In on C's site in C (Fd-3m) (charge 0, spin 1/2, about C3v symmetry, nucleus: C with 3 C at 1.49 Å and 1 In at 1.95 Å, with the most spin) was studied in DFT-HSE06, where its principal ¹³C hyperfine value (smallest in size) equals 8.39 MHz, its principal ¹³C hyperfine value (middle in size) equals 8.39 MHz, its principal ¹³C hyperfine value (largest in size) equals 169 MHz and its core-polarization part of the isotropic ¹³C hyperfine coupling equals -64.1 MHz.